Crystal; System; Method; Remark; E_slab+ads − E_slab − E_ads,free [eV]
1,2,4-triazole adsorbed on amorphous Al2O3 with 7.2 OH per nm²; coverage 0.90 per nm², intact; r²SCAN+rVV10; "not checked against measurements; one small patch, and a learned potential made the glass; the surface is metastable, as it has a lower form"; -1.55
Ta(NMe2)5 adsorbed on α-quartz SiO2(0001) with 9.7 geminal silanols per nm²; non-dissociative adsorption, θ = 0.70 nm⁻²; ωB97M-V//r²SCAN+rVV10; the same calculation in r2SCAN+rVV10 missed its lab check; -0.84